{"formula": "orthorhombic LuZrSi2", "sg": "Amm2", "xc": "HSEsol", "Fermi velocity averaged over the Fermi surface [10⁵ m/s]": 5.310}